Computed values

[DFT (PBEsol)] Ag₆AuPd in P6̄m2, neutral V(Ag) defect (site 2 of 2), 24-atom cell: D(E) averaged from about 0.4 eV below to about 0.4 eV above EF = 0.297 states/eV per atom
[DFT (PBEsol)] Pt₈LaBaB₂ in P6/mmm: D(E) averaged from about 0.4 eV below to about 0.4 eV above EF = 0.434 states/eV per atom
[DFT (PBEsol)] Ga₁₉Al₂Cu₃Ba₆ in P1, close pair (remark: doubtful): D(E) averaged from about 0.4 eV below to about 0.4 eV above EF = 0.351 states/eV per atom
[BLYP] Bi₅S₇ in C2/m, neutral V(S) defect (site 4 of 4), 36-atom cell: D(E) averaged from about 0.4 eV below to about 0.4 eV above EF = 0.082 states/eV per atom
[r2SCAN+SOC] Zn₃Cu₁₃ in P6̄m2, Cd(Zn) defect (site 2 of 2), 1 in 9: D(E) averaged from about 0.4 eV below to about 0.4 eV above EF = 0.273 states/eV per atom
[DFT (PBEsol)] MnSrAsO₆ in P312, neutral Oᵢ defect, 27-atom cell (remark: doubtful: the cell isn't fully relaxed): D(E) averaged from about 0.4 eV below to about 0.4 eV above EF = 0.270 states/eV per atom, spin polarization ratio near the Fermi energy = 97.61 %, net spin magnetic moment per cell = 6 μB, highest spin magnetic moment among all atomic sites = 2.056 μB
[DFT (PBEsol)] Sn₂PdAu₃In₃ in P3m1: D(E) averaged from about 0.4 eV below to about 0.4 eV above EF = 0.350 states/eV per atom
[DFT-LDA] NiPt₂CoFe₆ in P4mm, Cu(Fe) defect (next to 4 Fe and 8 Pt), 16.7% Cu: D(E) averaged from about 0.4 eV below to about 0.4 eV above EF = 1.002 states/eV per atom, spin polarization ratio near the Fermi energy = -25.19 %, net spin magnetic moment per cell = 15.63 μB, highest spin magnetic moment among all atomic sites = 2.714 μB
[r2SCAN-L] Al₅RhMoW in P4/mmm, Si(Al) defect (next to 6 Al, 2 Mo, 2 Rh and 2 W), 1 in 20: D(E) averaged from about 0.4 eV below to about 0.4 eV above EF = 0.642 states/eV per atom
[BEEF-vdW] Ag2Zn2Sn in P4/mbm: D(E) averaged from about 0.4 eV below to about 0.4 eV above EF = 0.304 states/eV per atom
[r2SCAN+D3(BJ)] Nb₃Ta₂HfN₆ in P6̄m2, Zr(Ta) defect, 1 in 8: D(E) averaged from about 0.4 eV below to about 0.4 eV above EF = 0.221 states/eV per atom
[DFT (PBEsol)] delta-tungsten mononitride in P6̄m2, F(N) defect, 12.5% F: D(E) averaged from about 0.4 eV below to about 0.4 eV above EF = 0.423 states/eV per atom
[r2SCAN meta-GGA] A15 PtCr₃ in Pm3̄n: D(E) averaged from about 0.4 eV below to about 0.4 eV above EF = 1.333 states/eV per atom
[AM05] WNbGeSi₃ in P4mm, neutral V(W) defect, 24-atom cell: D(E) averaged from about 0.4 eV below to about 0.4 eV above EF = 0.324 states/eV per atom
[r2SCAN+rVV10] As8Te3 in C2/m, neutral As vacancy (site 3 of 4), 33-atom cell: D(E) averaged from about 0.4 eV below to about 0.4 eV above EF = 0.318 states/eV per atom
[DFT (PBEsol)] cubic Laves phase Ir₂Tm: D(E) averaged from about 0.4 eV below to about 0.4 eV above EF = 2.926 states/eV per atom, spin polarization ratio near the Fermi energy = -74.42 %, highest spin magnetic moment among all atomic sites = 1.455 μB
[HSE06 hybrid DFT] Ga₂In₂Ca₄PN₃ in I4mm (remark: doubtful): D(E) averaged from about 0.4 eV below to about 0.4 eV above EF = 0.120 states/eV per atom
[r2SCAN meta-GGA] SrPdInGa3 in Cmcm: D(E) averaged from about 0.4 eV below to about 0.4 eV above EF = 0.344 states/eV per atom, Hill-averaged shear modulus GH = 32.23 GPa, Young's modulus (Voigt–Reuss–Hill average) = 82.09 GPa, VRH Poisson's ratio = 0.273, longitudinal acoustic velocity (polycrystalline average) = 3.885 km/s, transverse wave speed cT in a polycrystalline solid = 2.169 km/s
[DFT (PBEsol)] HgBa₂ in I4/mmm, Au(Hg) defect, 1 in 9: D(E) averaged from about 0.4 eV below to about 0.4 eV above EF = 0.937 states/eV per atom
[HSE06 hybrid DFT] Fe₂BaC₂ in I4/mmm, neutral V(Ba) defect, 25-atom cell: D(E) averaged from about 0.4 eV below to about 0.4 eV above EF = 0.417 states/eV per atom
[DFT (PBEsol)] CdNi₄Er in F4̄3m (remark: doubtful): D(E) averaged from about 0.4 eV below to about 0.4 eV above EF = 1.643 states/eV per atom
[r2SCAN+rVV10] Sc₃C₂Sb in P6₃/mmc, neutral V(Sb) defect, 36-atom cell (remark: doubtful: the average over energy may be far from the value at the Fermi level itself, and can even change the other way): D(E) averaged from about 0.4 eV below to about 0.4 eV above EF = 0.508 states/eV per atom
[rVV10] Nb2WSe2S4 in Cm: D(E) averaged from about 0.4 eV below to about 0.4 eV above EF = 0.362 states/eV per atom
[HSE06 hybrid DFT] InNb₁₅ in Pm3̄m, neutral In(Nb) defect (site 2 of 4), 32-atom cell: D(E) averaged from about 0.4 eV below to about 0.4 eV above EF = 0.821 states/eV per atom
[r2SCAN+SOC] Sr3NbAl2O9 in P-3m1, neutral Sr vacancy (site 2 of 2), 45-atom cell: D(E) averaged from about 0.4 eV below to about 0.4 eV above EF = 0.441 states/eV per atom
[DFT-LDA] NiTiHf₂ in P4/mmm: D(E) averaged from about 0.4 eV below to about 0.4 eV above EF = 1.085 states/eV per atom
[DFT (PBEsol)] Ni3InN in Pm-3m, P substituting for N, 25% P: D(E) averaged from about 0.4 eV below to about 0.4 eV above EF = 0.458 states/eV per atom
[DFT (PBEsol)] RhLaSiN in P4/nmm: D(E) averaged from about 0.4 eV below to about 0.4 eV above EF = 0.363 states/eV per atom
[r2SCAN+SOC] LaGaBi2 in P6/mmm: D(E) averaged from about 0.4 eV below to about 0.4 eV above EF = 0.306 states/eV per atom
[r2SCAN+rVV10] Sn₄Zn₃CaSr₂ in P4̄m2, neutral V(Sn) defect (site 1 of 3), 30-atom cell: D(E) averaged from about 0.4 eV below to about 0.4 eV above EF = 0.265 states/eV per atom
[HISS] InB₄P₅ in Cm, neutral In(P) defect (next to 3 B), 30-atom cell: D(E) averaged from about 0.4 eV below to about 0.4 eV above EF = 0.069 states/eV per atom
[HSE06 hybrid DFT] Ba₃Ge₂Si₂ in Immm, neutral V(Ge) defect, 35-atom cell: D(E) averaged from about 0.4 eV below to about 0.4 eV above EF = 0.462 states/eV per atom